Simulation summary

Within r2SCAN+rVV10, Mn incorporated on the Ag sublattice (site 2 of 4) in HgAg$_{4}$Ge$_{2}$S$_{7}$ (space group Cc, monoclinic) (on 1 of 8 sublattice sites) is found to have a substitutional energy of -0.90 eV.

Se substituting for In in zinc-blende InP (space group F-43m) (1 in 16) was studied in GGA-PBEsol, where its substitutional energy equals 3.03 eV.

Within GGA-PBEsol, Zr incorporated on the Hf sublattice in Hf$_{2}$LaNaO$_{6}$ (space group Imm2, orthorhombic) (on 1 of 8 sublattice sites) is found to have a substitutional energy of 0.23 eV.

Within MACE-MPA-0+D3(BJ) (machine-learned potential), In incorporated on the Hg sublattice in Hg$_{2}$MgSSe$_{2}$ (space group Cmc2$_{1}$, orthorhombic) (on 1 of 12 sublattice sites) is found to have a substitutional energy of -0.71 eV.

Se incorporated on the Sn sublattice in ilmenite-type SnZnO$_{3}$ (on 1 of 8 sublattice sites) was studied in r²SCAN, where its substitutional energy equals 4.66 eV.

Within r²SCAN, Y incorporated on the La sublattice in AuLaS$_{2}$ (space group Pbcm, orthorhombic) (on 1 of 8 sublattice sites) is found to have a substitutional energy of 0.63 eV.

Zr substituting for In (next to 2 S and 2 Se) in AgIn5S4Se4 (space group P-42m) (1 in 10) was studied in AM05 (remark: doubtful: it includes the strain energy of another functional's geometry), where its substitutional energy equals -1.00 eV.

Within GGA-PBEsol, La incorporated on the Gd sublattice (6-fold site) in RuGd$_{7}$I$_{12}$ (space group R-3, rhombohedral) (on 1 of 14 sublattice sites) is found to have a substitutional energy of -0.04 eV.

Sc incorporated on the Hf sublattice (8-fold site) in Sn$_{3}$Hf$_{5}$ (space group P6$_{3}$/mcm, hexagonal) (on 1 of 20 sublattice sites) was studied in r²SCAN, where its substitutional energy equals -0.36 eV.

Within GGA-PBEsol, Au substituting for Pd in Pd3In7 (space group Im-3m) (1 in 12) (remark: doubtful) is found to have a substitutional energy of 0.71 eV.

Au substituting for Cd (site 2 of 3) in MgCd7O8 (space group P3m1) (1 in 21) was studied in r2SCAN+D4 (remark: doubtful: it includes the strain energy of another functional's geometry), where its substitutional energy equals 3.46 eV.

Cd incorporated on the Ag sublattice in AgCo$_{2}$Sc$_{5}$ (space group Fmmm, orthorhombic) (on 1 of 4 sublattice sites) was studied in SevenNet-0 (machine-learned potential), where its substitutional energy equals 0.13 eV.

Si incorporated on the In sublattice in In$_{3}$Ni$_{3}$Mg$_{2}$ (space group P6$_{3}$/mcm, hexagonal) (on 1 of 12 sublattice sites) was studied in BLYP (remark: doubtful: it includes the strain energy of another functional's geometry), where its substitutional energy equals -0.36 eV.

Hf incorporated on the Ba sublattice in LaBaSi$_{2}$ (space group P2$_{1}$/m, monoclinic) (on 1 of 8 sublattice sites) was studied in PET-MAD-S 1.6 (machine-learned potential), where its substitutional energy equals 1.70 eV.

Bi substituting for Hf in Hf2Ge (space group I4/mcm) (1 in 16) was studied in GGA-PBEsol, where its substitutional energy equals 2.25 eV.

Hg incorporated on the Ag sublattice in CdAg$_{2}$Ca$_{5}$ (space group Fmmm, orthorhombic) (on 1 of 8 sublattice sites) was studied in r2SCAN+SOC (remark: doubtful: it includes the strain energy of another functional's geometry), where its substitutional energy equals -0.76 eV.

Cu substituting for Mg in MgCd2HgS4 (space group I-42m) (1 in 4) was studied in r2SCAN+D3(BJ)-ATM, where its substitutional energy equals 3.35 eV.

Gd incorporated on the In sublattice in InTi$_{2}$N (space group P6$_{3}$/mmc, hexagonal) (on 1 of 8 sublattice sites) was studied in MACE-MPA-0 (machine-learned potential), where its substitutional energy equals 0.67 eV.

Se incorporated on the Te sublattice in TeO$_{2}$ (space group C2/c, monoclinic) (on 1 of 8 sublattice sites) was studied in HSE (remark: doubtful: it includes the strain energy of another functional's geometry), where its substitutional energy equals 1.31 eV.

Cl substituting for S (site 5 of 6) in Mg3CdZn2S6 (space group R3m) (1 in 18) was studied in r2SCAN+D3(BJ) (remark: doubtful: it includes the strain energy of another functional's geometry), where its substitutional energy equals 1.34 eV.

Within HSE, Ga incorporated on the Au sublattice in AuTi$_{3}$H$_{3}$ (space group Pm-3n, cubic) (on 1 of 4 sublattice sites) is found to have a substitutional energy of 0.28 eV.

Within r2SCAN+SOC, Hf substituting for Ti in MgTiCu4 (space group F-43m) (1 in 4) is found to have a substitutional energy of -0.48 eV.

Pb incorporated on the Ga sublattice in GaAg$_{2}$ScS$_{4}$ (space group I-4, tetragonal) (on 1 of 5 sublattice sites) was studied in MACE-MPA-0 (machine-learned potential), where its substitutional energy equals 1.35 eV.

Within r2SCAN+D3(BJ)-ATM, Ge incorporated on the As sublattice (site 4 of 4) in BiAs$_{2}$S$_{4}$ (space group P1, triclinic) (on 1 of 8 sublattice sites) is found to have a substitutional energy of 0.52 eV.

Within HSE, Ag substituting for Pd in Heusler TiPd2Sn (space group Fm-3m) (1 in 16) (remark: doubtful: it includes the strain energy of another functional's geometry) is found to have a substitutional energy of 1.64 eV.

Within vdW-DF3-opt2, P substituting for Te (next to 1 Cu and 2 Pd) in PdCuTe4 (space group P2/m) (1 in 32) (remark: doubtful: it includes the strain energy of another functional's geometry) is found to have a substitutional energy of 0.65 eV.

Within r2SCAN+SOC, Sn incorporated on the Ti sublattice in TiSi$_{2}$ (space group P3$_{2}$12, trigonal) (on 1 of 9 sublattice sites) (remark: doubtful: it includes the strain energy of another functional's geometry) is found to have a substitutional energy of 4.40 eV.

Al incorporated on the B sublattice in Ga$_{2}$SrB$_{2}$O$_{7}$ (space group R32, rhombohedral) (on 1 of 8 sublattice sites) was studied in PET-OMat-S+D3(BJ) (machine-learned potential), where its substitutional energy equals 0.33 eV.

Within r²SCAN, Co substituting for Ir in CaIrP (space group P213) (1 in 8) is found to have a substitutional energy of 0.99 eV.

Cd incorporated on the Ag sublattice in CuAgSr$_{6}$ (space group P-31c, trigonal) (on 1 of 4 sublattice sites) was studied in SOGGA (remark: doubtful: it includes the strain energy of another functional's geometry), where its substitutional energy equals 0.20 eV.

Within SevenNet-l3i5 (machine-learned potential), Pd substituting for Ni (next to 3 Cr and 9 Ni) in CrNi5 (space group P-62m) (1 in 30) is found to have a substitutional energy of 0.47 eV.

Within BEEF-vdW, Co incorporated on the Si sublattice in Ni$_{2}$ZrSi$_{2}$ (space group I4/mmm, tetragonal) (on 1 of 10 sublattice sites) is found to have a substitutional energy of 2.04 eV.